Calculations on ScPdAs in Pnma with DFT (r2SCAN) yield an Im ε$_{inter}$ at ħω = 0.5 eV of 7.4, an Im ε$_{inter}$ at ħω = 0.75 eV of 15, an Im ε$_{inter}$ at ħω = 1 eV of 15, an Im ε$_{inter}$ at ħω = 1.25 eV of 14, an Im ε$_{inter}$ at ħω = 1.5 eV of 20 and an Im ε$_{inter}$ at ħω = 2 eV of 23.